At the r²SCAN level, an H2O impurity (one molecule, intact or as two OH) in amorphous 1:3:6 In-Ga-Zn oxide (at a site beside a void where it rests at charge 0 as two hydroxyls, with O bonded to Zn at 2.02 Å, Zn at 2.12 Å, In at 2.28 Å, and O bonded to Zn at 1.97 Å, Ga at 1.99 Å) (remark: a learned potential made the glass; not checked against measurements, and a related check on crystals missed; one site in one model) shows an energy as two hydroxyls less that as the whole molecule of -0.41 eV. According to HSE06 (relaxed in HSE06), a water interstitial (H2O or 2 OH) in a-InGaZnO4 (quench rate 270 K ps⁻¹) (at a site beside a void where it rests at charge 0 as two hydroxyls, with O bonded to Ga at 1.85 Å, In at 2.09 Å, and O bonded to Zn at 1.96 Å, Zn at 2.01 Å, Zn at 2.15 Å) (remark: a learned potential made the glass; not checked against measurements, and a related check on crystals missed; one site in one model) has an energy as two hydroxyls less that as the whole molecule of -1.33 eV. According to HISS, one added water molecule (whole or as two hydroxyls) in amorphous In-Ga-Zn oxide (In:Ga:Zn = 1:3:2) (at a site beside a void where it rests at charge 0 as two hydroxyls, with O bonded to Ga at 1.94 Å, In at 2.32 Å, and O bonded to Ga at 1.89 Å, In at 2.17 Å) (remark: a learned potential made the glass; not checked against measurements, and a related check on crystals missed; one site in one model) has an energy as two hydroxyls less that as the whole molecule of -0.25 eV. According to HSE06, one added water molecule (whole or as two hydroxyls) in amorphous In-Ga oxide (In:Ga = 1:1) (at a site beside a void where it rests at charge 0 as two hydroxyls, with O bonded to In at 2.16 Å, In at 2.16 Å, Ga at 2.17 Å, and O bonded to Ga at 2.09 Å, In at 2.18 Å) (remark: a learned potential made the glass; not checked against measurements, and a related check on crystals missed; one site in one model) has an energy as two hydroxyls less that as the whole molecule of -0.07 eV. According to HSE06 (relaxed in HSE06), one added water molecule (whole or as two hydroxyls) in amorphous In-Zn oxide (In:Zn = 1:1) (mean over sites next to voids) (remark: a learned potential made the glass; not checked against measurements, and a related check on crystals missed) has an energy as two hydroxyls less that as the whole molecule of -0.65 eV. According to DD-PBE0, one added water molecule (whole or as two hydroxyls) in amorphous Ga-Zn oxide (Ga:Zn = 2:1) (at a site beside a void where it rests at charge 0 as two hydroxyls, with O bonded to Ga at 1.88 Å, Ga at 1.95 Å, and O bonded to Ga at 1.83 Å) (remark: a learned potential made the glass; not checked against measurements, and a related check on crystals missed; one site in one model; includes a lasting rearrangement of the glass) has an energy as two hydroxyls less that as the whole molecule of -0.42 eV. According to HISS, one added water molecule (whole or as two hydroxyls) in amorphous In-Ga-Zn oxide (In:Ga:Zn = 4:2:3) (at a site beside a void where it rests at charge 0 as two hydroxyls, with O bonded to Zn at 2.12 Å, In at 2.18 Å, In at 2.21 Å, and O bonded to In at 2.19 Å, In at 2.25 Å, In at 2.43 Å) (remark: a learned potential made the glass; not checked against measurements, and a related check on crystals missed; one site in one model) has an energy as two hydroxyls less that as the whole molecule of -0.70 eV. At the r²SCAN level, an H2O impurity (one molecule, intact or as two OH) in amorphous 5:1:6 In-Ga-Zn oxide (at a site beside a void where it rests at charge 0 as a whole molecule, with O bonded to Zn at 2.05 Å, Zn at 2.29 Å) (remark: a learned potential made the glass; not checked against measurements, and a related check on crystals missed; one site in one model) shows an energy as two hydroxyls less that as the whole molecule of 0.04 eV.